According to B2GP-PLYP-D3(BJ)//ωB97X-D3(BJ), the gas-phase dissociative electron attachment e⁻ + TiCl4(NMe3) → TiCl3(NMe3)⁻ + Cl (remark: not checked against measurements) has a thermochemical threshold at 0 K of 1.84 eV.

According to r²SCAN + T-matrix and Boltzmann transport, Al at the C position (Al_C) in 4H-silicon carbide in P63mc (4H polytype, hexagonal carbon site, q = +1, 2 unpaired spins, without phonon-carrier scattering, defect density 1e20 cm⁻³) (remark: this method missed its lab check on dopants that give free carriers; the defect's scattering is probably a little low; leaves out scattering by the defect's spin or reorientation) has a lattice thermal conductivity perpendicular to the c axis at 300 K of 163 W/(m·K) and a κph(300 K) along c of 151 W/(m·K).

According to r²SCAN ΔSCF on r²SCAN+rVV10 geometries, a Br atom (bonded to Si of the surface) of reacted HfBr4 (split into Br3ClHf (with Cl from the slab, with no bond to the surface) and Br (on Si)) on (2×1)-reconstructed Si(100) surface with each dimer atom capped by one Cl (adsorbed at an areal density of 0.85/nm²) (remark: its lab check passed, but had no case like this; other products may be lower) has a binding energy Eb of the bromine 3d5/2 level with respect to the vacuum level of the surface without adsorbates (calibrated to one measured line) of 74.66 eV.

According to scalar-relativistic ωB97M-V, an isolated pair of neutral Be and O atoms (lowest electronic state found, relative to the separate atoms) (remark: not checked against measurements) has an interatomic potential energy U(r) at r = 1.2 Å of -4.210 eV.

According to r²SCAN+rVV10, 1,3-dimethylimidazol-2-ylidene adsorbed on dried amorphous SiO2, with strained, exposed Si and 1.4 free OH per nm² (molecular adsorption, coverage 0.69 nm⁻²) (remark: one small patch, and a learned potential made the glass; the surface is metastable, as it has a lower form) has a slab deformation energy of 1.42 eV, an adsorbate deformation energy of 0.14 eV, an adsorbate-surface interaction energy relative to the deformed fragments of -4.42 eV and a nonlocal correlation contribution to the adsorption energy (dispersion) of -0.36 eV.

According to r²SCAN+rVV10//rev-vdW-DF2, the reaction Co(iPr-amd)2* → Co(CH3CH(CH3)NC(CH2)NCH(CH3)CH3)(iPr-amd)* + H* on Si-terminated CoSi2(111) (iPr-amd: N,N'-diisopropylacetamidinate) (remark: this method puts whole depositions too far uphill; may be bound too weakly, as this method favours another spin) has a reaction energy relative to isolated adsorbed species, without coadsorbate interactions of -0.98 eV.

At the ωB97X-D3(BJ) level, the gas-phase protolysis MoCp(CO)2(NO) + HI → MoI(CO)2(NO) + CpH shows a molar activation entropy from infinitely separated reactants along the singlet reaction path at 1 bar and 298 K of -160.4 J/(mol K) and a ΔZPE‡ (singlet, relative to separated reactants) of -0.7 kJ mol⁻¹.

At the PBEsol on HSE06 geometries level, N on Si's site in zinc-blende SiGe in F-43m (an ordered alloy, charge 0, spin 1/2, about Td symmetry, nucleus: Ge with 4 Si at 2.40 to 2.41 Å, 8.05 Å from the atom with the most spin, mean of 12 alike) shows a ∫(ρ↑ − ρ↓) dV over the atom's Voronoi cell of 0.004 electrons.

At the PBEsol (partly with r²SCAN force constants) + T-matrix and Boltzmann transport level, Fe at the In position (Fe_In) in indium gallium zinc oxide in R3m (direction-averaged, ordered cell, neutral charge state, unpaired electrons: 5) (remark: the same calculation in r2SCAN missed its lab check; leaves out scattering by the defect's spin or reorientation; the real, disordered material conducts heat much less well) shows a lattice thermal conductivity κL (300 K, 1e17 defects/cm³) of 23.2 W/(m·K), a phonon heat conductivity for 1 × 10¹⁸ defects per cubic centimetre at 300 K of 23.2 W/(m·K), a lattice heat conductivity for 1 × 10¹⁹ defects per cubic centimeter at 300 K of 23.1 W/(m·K), a kph (300 K, defect conc. 1e20 cm⁻³) of 22.0 W/(m·K) and a κ_lat(300 K) at a defect concentration of 1×10²¹ cm⁻³ of 16.9 W/(m·K).

At the ωB97M-V//PBE0-D3(BJ) level, gaseous W(CO)5(PEt3) shows a ground-state multiplicity of 1.

According to HSE06-D3(BJ)//r²SCAN+rVV10, the reaction MoCl5 → MoCl4* + Cl* at a full inhibitor layer of (dimethylamino)trimethylsilane (bound by SiMe3(NMe2) + H* → SiC3H9* + C2H7N; 3.9 per nm²), less one molecule per cell, on non-crystalline Ta2O5 with 4.7 surface OH groups per square nanometer (supercell area of 1.27 nm²) (remark: not checked against measurements; a product has no bond to the surface, and might desorb; one patch of a glass that a learned potential made; the slab has a lower form) has a reaction energy from the separated reactants to the adsorbed products of -1.34 eV.

At the PBE0-D3(BJ) level, the gas-phase reaction GeEt3 → GeEt2 + Et shows a R(Ge-C_LG) in the reactant, LG = leaving group of 1.976 Å, a summed Wiberg-Mayer bond order to the departing ligand of 0.91, a compliance-based force constant of the bond that breaks of 223 N/m, a sum of Bader atomic charges over the leaving ligand in the reactant of -0.36 e and an electronic bond dissociation energy without fragment relaxation of 258 kJ mol⁻¹.

At the HSE06 on r²SCAN+rVV10 geometries level, a 5-layer stack of BN in Ab Bc Ca Bc Cb stacking (stacking listed bottom to top, anions in uppercase) (remark: not checked against measurements) shows a calculated VBM–CBM gap of 5.5 eV.

According to PBEsol on r²SCAN geometries, Mg interstitial in a-Al3O3N (net charge +2, Fermi energy at midgap, cell average over ground-state sites) (remark: not checked against measurements; a learned potential made the glass; the glass settled further in some cells) has an insertion energy relative to bulk Mg of -1.23 eV and a solution energy relative to a free Mg atom of -2.95 eV.

According to PBEsol, a Lu vacancy (V_Lu) in LuAl3 in Pm-3m (remark: the same calculation in r2SCAN missed its lab check on diffusion in compounds) has an effective defect formation energy in the stoichiometric compound at 300 °C of 1.35 eV.

According to r²SCAN on r²SCAN+rVV10 geometries, an N atom (bonded to 2 H and N) of gaseous 1,1-dimethylhydrazine (Me2NNH2) (one molecule in free space) has a net Bader charge of the nitrogen atom in the ground state of -0.80 e and a final-state partial charge on N from Bader analysis, including the charge of the core hole of -0.88 e.